Task: estimate the v2-sregTM result for Mn incorporated on the Ni sublattice in GaNiZr₄ (I422, no. 97) (site fraction 1/4).
Answer: electronic density of states near the Fermi level (within about 0.4 eV) 1.124 states/eV per atom, spin polarization around the Fermi energy -2.34 %, total magnetic moment per cell 1.658 μ_B and maximum spin magnetic moment on a single atom 2.241 μ_B